Computed values

When triclinic Cu$_{2}$ZnZrSSe$_{3}$ [P1] is calculated with GGA-PBEsol, the energy of formation is -0.6 eV/atom.